{"formula": "bare α-quartz SiO2(0001), closed by siloxane bridges", "case": "band of the antisymmetric deformation of CH3 bonded to N (4 modes per cell) at the reacting site after the step SiMe3(NMe2) → SiMe3* + NMe2*, 1.4 nm² cell", "xc": "r2SCAN+rVV10", "remark": "not checked against measurements; the product may have lower forms", "I_IR per cell (E ⊥ surface) [km/mol]": 11}